Calculated properties

rev-vdW-DF2//r2SCAN+rVV10 predicts that atomic H adsorbed on α-cristobalite SiO2(101) with 4.9 Si-CH3 per nm² (coverage 0.61 per nm², reacted: CH4 (with CH3 from the surface, unbound)) (remark: not checked against measurements; other products may be lower) has an energy of reactive adsorption from the gas phase, negative for exothermic adsorption of -0.81 eV.
r2SCAN+rVV10 predicts that polar o-ZrO2 with 6.25% of the cations replaced by Ti (εxx = εyy = +1% referred to the polar phase's (111) plane, this phase's own lowest-energy orientation, one SQS realization, Zr30Ti2O64) has a Q_Bader(Ti), mean of 2.35 e, a Q_Bader(Zr), mean of 2.69 e and a Q_Bader(O), mean of -1.33 e.
r2SCAN+rVV10 gives Ta(110)-supported Ru5 cluster (unreacted adsorbed state) (remark: this method missed its lab check) an energy of the heaped or upright form less the flat-lying form of 3.01 eV.
r2SCAN-D4//ωB97X-D3(BJ) gives dissociative electron attachment to gas-phase WCl5(NH2) producing WCl5⁻ and NH2 (remark: not checked against measurements) a thermodynamic threshold (T = 0 K) of -0.74 eV.
transition-state theory on rev-vdW-DF2//r2SCAN+rVV10 gives MoO2Cl2 adsorbed on a full inhibitor layer of phenol (bound by phenol → C6H5O* + H*; 1.7 per nm²) on a-Si3N4 with 4.3 NH2/nm² and 4.3 NH/nm² (1.16 nm² of surface per supercell) (remark: not checked against measurements; one patch of a glass that a learned potential made; the slab has a lower form; with estimated vibrations) an Arrhenius E_des for intact molecular desorption at 400 °C of 1.20 eV, a log10 k_des (k_des in s⁻¹) for desorption of the intact molecule at 250 °C of 5.9, a log10 k_des (k_des in s⁻¹) for desorption of the intact molecule at 400 °C of 8.5 and a log10 k_des (k_des in s⁻¹) for desorption of the intact molecule at 550 °C of 10.1.
r²SCAN predicts that an O atom (bonded to 1 In and 3 Zn; 3.35 Å from the defect) at an O vacancy (charge 0; the missing O was bonded to 3 In; nearest metals In at 1.7 Å, In at 1.9 Å, In at 2.0 Å, Zn at 3.1 Å and Zn at 3.4 Å) in InGaZnO4 (amorphous, low density, 4.75 g/cm³) (remark: not checked against measurements; a learned potential made the glass; with the core hole its sign may differ) has an O 1s XPS binding energy shift (initial-state approximation) referenced to the mean of all O sites in the defect-free film of 0.44 eV and an initial-state ΔBE(O 1s) vs. the same atom without the defect of 0.23 eV.
HSE06-D3(BJ)//r2SCAN+rVV10 gives the etch step (*Si)3Si• + CF4(g) → (*Si)3SiF + CF3(g) (the dangling bond taking F from CF4) on slab of Si(111) whose top-layer atoms are each capped with one H (simulation box with 1.15 nm² in-plane area) (remark: its k-points omit Γ, so the gap may be too wide) a lowest unoccupied energy level of the slab relative to vacuum after the reaction step and removal of any gaseous product of -3.66 eV.
RPBE ΔSCF on r2SCAN+rVV10 geometries predicts that a Cl atom (bonded to 3 Mo of the surface) of the adsorbed product of the step WCl5 → WCl4* + Cl* on pristine Mo(110) (θ = 0.89 nm⁻²) (remark: its lab check passed, but had no case like this; the product may have lower forms) has a Cl 2p3/2 binding energy (referenced to the Fermi level, calibrated to one measured line) of 199.33 eV.
r2SCAN with HSE06 band edges predicts that a cobalt substitutional on silicon in sinoite (Si2ON2) (remark: less sure for a partly filled d or f shell; the host's gap may be too narrow; this method missed its lab check) has a trap level Et − Ev (+/0) of 0.72 eV, a trap depth Ec − Et (+/0) of 5.89 eV, a trap level Et − Ev (0/-) of 1.97 eV, a trap depth Ec − Et (0/-) of 4.65 eV, a trap level Et − Ev (-/2-) of 3.91 eV and a trap depth Ec − Et (-/2-) of 2.70 eV.
r2SCAN+rVV10 gives N2H4 adsorbed on single-layer MoS2 without a substrate (molecular adsorption, coverage 0.72 nm⁻²) a net atoms-in-molecules (Bader) charge on the adsorbate of 0.03 e and an adsorbate-induced shift of the vacuum level of -0.33 eV.
r2SCAN+rVV10 predicts that the reaction Si-F + H2O → Si-OH + HF of one molecule with one Si-F bond in amorphous silicon oxyfluoride (SiOF) whose F atomic fraction is 7% (represented by Si36F8O68) (at one 1.59 Å bond picked for a low transition state, with the attacked Si bonded to 1 F and 3 O, and the leaving F to 1 Si, at the transition state) (remark: the glass is a bond-switching model) has a net charge on the attacked Si by Bader partitioning of 3.26 e, a q_Bader(leaving F) of -0.82 e, a QTAIM charge of the molecule's O atom of -1.46 e and a q_Bader(transferred H) of 0.70 e.
B2GP-PLYP-D3(BJ)//ωB97X-D3(BJ) gives the gas-phase dissociation Si2H3 → SiH2 + SiH (parent molecule: disilenyl radical) (remark: not checked against measurements) a bond dissociation energy at 0 K of 2.46 eV.
r2SCAN+rVV10 gives C2H5 adsorbed on the hydroxylated α-Al2O3 (0001) surface (15.3 bridging OH nm⁻²) (molecular adsorption, coverage 0.73 nm⁻²) (remark: not checked against measurements) an adsorption energy (negative if bound) of -0.30 eV.
RPBE//rev-vdW-DF2 gives RhCl(CO)2(ads) → RhCl(CO)(ads) + CO(ads) on Si-covered Rh(111), initial Si coverage 9.9 atoms nm⁻² (slab area 1.01 × 10⁻¹⁴ cm² per cell) (remark: a pose with a barely broken bond is lower; an adsorbed state may be short-lived; it may split as it lands) an intrinsic activation energy of the surface step, from the adsorbed reactant of 0.05 eV.
r2SCAN+rVV10 gives an isolated zinc adatom on a two-layer pseudomorphic zinc film on the (111) surface of copper (remark: this method missed its lab check on metal adatoms; the added element's arrangement is assumed) an adsorption energy relative to the free atom (negative = bound) of -0.423 eV.
B2GP-PLYP-D3(BJ)//ωB97X-D3(BJ) predicts that the gas-phase dissociation SnMe2(vinyl) → SnMe(vinyl) + CH3 (remark: not checked against measurements) has a bond dissociation energy at 0 K of 1.49 eV.
rev-vdW-DF2 gives the band of the antisymmetric C-H stretch of CH3 bonded to Si (6 modes per cell) at the reacting site after the step O-H* + SiMe3Cl → O-SiMe3* + HCl on OH-covered monoclinic HfO2(-111) (2.3 terminal OH nm⁻², 2.3 bridging OH nm⁻²) (computational cell 1.3 nm² in area) (remark: the product may have lower forms) a mean internuclear distance r of the bonds taking part in the stretch of 1.104 Å.
DLPNO-CCSD(T)/CBS//B3LYP-D4 plus ωB97M-V/SMD solvation predicts that the aqueous oxidation of the Si-Si bond of SiH2-SiH2 in the ring SiH2(SiH2)3 (a cluster model of amorphous silicon) by HO2⁻ (3 additional explicit waters, etchant concentration 1 mol L⁻¹, via a stepwise oxidation mechanism, not the lowest route located) (remark: this method missed its lab check) has a Δ‡G at 25 °C (greatest increase from the reactants or any preceding local minimum) of 28.4 kJ mol⁻¹.
LDA gives wurtzite-structure GaN with 41.7% of its cation sites occupied by Sc ((0001) growth plane, +1% biaxial strain, disorder represented by a single quasi-random Ga28Sc20N48 supercell) (remark: not checked against measurements) a vL along c at constant D of 6.59 km s⁻¹.
ωB97M-V//ωB97X-D3(BJ) gives the gas-phase dissociation BH(AsH3)⁻ (rearranged) → B(AsH3)⁻ (as loosely held pieces) + H (remark: not checked against measurements) a dissociation energy D_0 of 6.54 eV.
harmonic transition-state theory on optB88-vdW//rev-vdW-DF2 predicts that the reaction Ta(CH3O)3N* → Ta(CH3O)3* + N* on N-terminated ε-TaN(10-11) (remark: the same calculation in rev-vdW-DF2 missed its lab check on barriers; the saddle is mainly another motion than the bond's breaking) has a 200 °C forward rate constant, log10(k/s⁻¹) of -7.4, a 300 °C forward rate constant, log10(k/s⁻¹) of -3.9, a 400 °C forward rate constant, log10(k/s⁻¹) of -1.4 and a log10 of the reverse rate constant in s⁻¹ at 300 °C, per site at unit coverages of 2.8.
ωB97M(2)//PBE0-D3(BJ) predicts that the gas-phase reaction AlFCl2 → AlFCl + Cl (remark: not checked against measurements) has a BDE at 298 K of 479.2 kJ mol⁻¹.
HSE gives L21 Ni2ZrGa (after r2SCAN structural relaxation) (remark: the lattice has imaginary phonons at 295 K in one or more functionals) an average carrier speed at the Fermi level of 4.49 ×10⁵ m/s.
ωB97M-V/SMD//B3LYP-D4 with no outer waters gives [Ru(H2O)6]³⁺(aq) + C5H7O2⁻(aq) ⇌ [Ru(C5H7O2)(H2O)4]²⁺(aq) + 2 H2O (ligand, in any protonation state: acetylacetonate) (remark: this method missed its lab check; the method's mean absolute error on like measurements is 8.1 log units) a log10 of the complex formation constant at 25 °C of 29.1 and a standard free energy of reaction (ΔG°_r, 25 °C) of -166.0 kJ mol⁻¹.